DFT results

Crystal  Space group  System  Functional  Remark  Result
ZrPtS₄  P3̄m1  neutral S vacancy  r2SCAN+rVV10  -  change of the net moment by a vacancy 0.00 μB
Zn₂Ru₄K₄As₅  I4/mmm  -  r2SCAN+rVV10  -  formation energy -0.34 eV per atom
LaB₂C₂  P4/mbm  -  r2SCAN+rVV10  -  formation energy -0.54 eV per atom
Cs₂Mg₂S₃O₁₂  P2₁3  -  NEVPT2  -  energy of Ni²⁺'s ³T2 band 0.75 eV; energy of Ni²⁺'s ³T1(F) band 1.29 eV; energy of Ni²⁺'s ³T1(P) band 3.01 eV
structure with chemical formula GeHI₃  -  -  VASP (vdW-DF2)  -  lattice energy 81.0 kJ/mol
ZnBaCl₄  Pnna  -  r2SCAN  -  magnetic moment 0.00 μB per atom
Pr2YPt2  C2/m  -  r2SCAN  -  volume 26.6 Å³ per atom
SnSe:Na ([Na] = 10^19.7 cm⁻³, growth temperature 440 °C, anion share 1)  -  -  VASP (PBEsol with hybrid band edges)  in holes, at the solubility limit  log10 of the doping limit per cm³ 19.90
AcCaGe₃  Cmcm  -  r2SCAN  -  magnetic moment 0.00 μB per atom
Si: silicon with 3 B and 1 Ga added, and 3 Si removed, in charge state −1, structure 81f421  -  -  r2SCAN  -  energy from the start 0.06 eV
ScZn₂CuS₄  P3m1  -  r2SCAN  -  density 4.05 g/cm³; cohesive energy 4.06 eV/atom
Si–Si dimer with H₂N– on the left atom and –Cl on the right under +1.5% applied strain  -  -  VASP (PBE, initial state)  -  N 1s shift -0.36 eV
Tl2CdO2Cl4  C2/m  -  r2SCAN+rVV10  -  formation energy -1.05 eV per atom
RhLaAs  I4₁md  -  PBE  -  formation energy -1.14 eV per atom
Zn₃SbI₃  Amm2  -  r2SCAN+D4  -  volume 33.5 Å³ per atom
UCeCaO₆  P3m1  ion: O, by: vacancy  the learned potential PET-OMat (on structures that it relaxed and DFT didn't)  -  migration barrier for O by vacancies, by a learned potential 0.51 eV; migration barrier for O by vacancies in all three directions, by a learned potential 2.28 eV
SrHI  P4/nmm  -  r2SCAN  -  theoretical band gap 3.90 eV
VAu₃Te₄  P4̄3m  -  HSE06  -  theoretical band gap 0.93 eV
Cu₃K₃Se₂S  Cmcm  -  HSE06  -  theoretical band gap 2.55 eV
potassium germanium trichloride  Pna2₁  -  r2SCAN+rVV10  -  volume 28.5 Å³ per atom
molybdomenite (lead selenite)  -  -  r2SCAN  -  magnetic moment 0.00 μB per atom
CaPd3  P-4m2  -  r2SCAN  -  theoretical band gap 0.00 eV
BiPtLi  P4/nmm  -  r2SCAN+rVV10  -  magnetic moment 0.00 μB per atom
1T-tantalum carbosulfide  -  -  r2SCAN+rVV10  -  density 9.08 g/cm³; cohesive energy 7.19 eV/atom; states at Fermi level 0.26 per eV per atom